{"compound": "B₄P₂AsSb", "space_group": "P4̄m2", "method": "MS0", "remark": "doubtful", "average electron effective mass [m₀]": 0.32}
{"compound": "KRb₂Cu₃P₂", "space_group": "R3̄m", "method": "DFT-r2SCAN", "average electron effective mass [m₀]": 0.49}
{"compound": "Pb₃SnTe₄", "space_group": "C2/m", "method": "LAK", "remark": "doubtful", "average electron effective mass [m₀]": 0.16}
{"compound": "Sr₂PbO₄", "space_group": "P2₁/m", "method": "DFT-PBEsol", "average electron effective mass [m₀]": 0.48}
{"compound": "MgCdHg₂S₄", "space_group": "Pm", "method": "DFT-HSE06", "average electron effective mass [m₀]": 0.16}
{"compound": "Al₂SeS", "space_group": "P2/m", "method": "DFT-PBEsol", "average electron effective mass [m₀]": 0.94}
{"compound": "SrSnF₆", "space_group": "Fm3̄m", "method": "HLE17", "average electron effective mass [m₀]": 1.01}
{"compound": "Ag₂Al₂SeS₃", "space_group": "C2", "method": "DFT-r2SCAN", "average electron effective mass [m₀]": 0.22}
{"compound": "NaLa₂TaS₆", "space_group": "P2₁/c", "method": "r²SCAN+D3(BJ)-ATM", "remark": "doubtful", "average electron effective mass [m₀]": 0.78}
{"compound": "In₃Ga₂Sb₃Te₃", "space_group": "Pmm2", "method": "HISS", "average electron effective mass [m₀]": 0.09}
{"compound": "BaSbH", "space_group": "R3m", "method": "DFT-PBEsol", "remark": "doubtful: the gap is so narrow that the bands may be inverted", "average electron effective mass [m₀]": 0.36}
{"compound": "Sr3Sc2Cu2O5Te2", "space_group": "I4/mmm", "method": "DFT-PBEsol", "average electron effective mass [m₀]": 0.34}
{"compound": "Au₃Al₂RhS₆", "space_group": "C2/m", "method": "DFT-r2SCAN", "average electron effective mass [m₀]": 0.47}
{"compound": "In₅GaAs₂P₄", "space_group": "C2", "method": "HISS", "average electron effective mass [m₀]": 0.09}
{"compound": "FrOsF₆", "space_group": "R3̄m", "method": "DFT-r2SCAN", "remark": "doubtful: two programs disagree under PBEsol", "average electron effective mass [m₀]": 5.91}
{"compound": "Al₅PAsSb₃", "space_group": "Imm2", "method": "r²SCAN+D3(BJ)", "average electron effective mass [m₀]": 0.40}